Simulation summary

Q: What does HSE06, with the vacuum from r2SCAN+rVV10 give for the (101̄2) CuHoSSe surface (space group P3m1) (remark: 4f levels left out)?
A: The ionisation energy (IE) of the most stable crystal face calculated with HSE06 is 5.34 eV and the HSE06 electron affinity is 3.20 eV.